Computed values

r2SCAN+rVV10 predicts that hexagonal V2AlC(0001) grown on tetragonal AgTaF6(001) (remark: this method failed a lab check: work of separation) has a work of separation per unit area of 1.57 J/m2. r2SCAN+rVV10 gives orthorhombic BaNb2O6(021) grown on cubic Si(100) a work of separation per unit area of 1.63 J/m2, a shortest interatomic distance across the interface of 1.65 Å and an interfacial dipole of -1.65 eV. r2SCAN+rVV10 gives Zn(0001) deposited on TiSi(210) an interface separation energy of 1.99 J/m2, a wetting angle θ of 0 deg and a vertical distance across the interface of 1.83 Å. DFT-r2SCAN predicts that the a-Be0.9Ba0.1O0.86N0.1/1L MoSe2 heterojunction (remark: a learned potential made the glass; this method failed its lab check) has a volumetric mass density of the gate dielectric of 3.067 g/cm3 and a high-frequency dielectric constant of the insulator of 2.891. HSE06 + spin-orbit coupling gives the Si0.8125Ge0.1875/Si heterojunction on Si0.8125Ge0.1875(001) an Ec(Si) - Ec(Si0.8125Ge0.1875) of -0.146 eV, an Ev(Si0.8125Ge0.1875) - Ev(Si) of 0.107 eV, a calculated energy gap of Si0.8125Ge0.1875 of 1.040 eV and a calculated energy gap of Si of 1.001 eV. r2SCAN with hybrid band edges gives the a-Hf0.8Sr0.2O1.31N0.33/4H-SiC heterojunction (remark: a learned potential made the glass) an Ev(4H-SiC) - Ev(Hf0.8Sr0.2O1.31N0.33) of 1.089 eV. r2SCAN with HSE06 band edges gives TaMoN on O-terminated diamond(111) (remark: this method failed its lab check) an electron injection barrier of 2.80 eV and a hole injection barrier of 2.50 eV. DFT-r2SCAN gives RuAl on AlSb(110) an interface energy per unit area of 0.71 J/m2. DFT-r2SCAN gives WIr3 on ZnSe(110) an interface energy per unit area of 2.03 J/m2. r2SCAN+rVV10 gives hexagonal TaB2(0001) grown on InSe(0001) [P-6m2] (remark: this method failed a lab check: work of separation) a work of separation per unit area of 1.86 J/m2. DFT-r2SCAN gives LaPd3 on AlP(110) an interface energy per unit area of 0.46 J/m2. DFT-r2SCAN predicts that NiSi0.5Ge0.5(010)//Si0.5Ge0.5(001) interface, Ir on Ni site (0.81 x 10^14 cm^-2) (remark: the Fermi level reaches a band edge; an idealized interface; this method failed its lab check) has a ΔφBn, doped minus clean interface of 0.01 eV.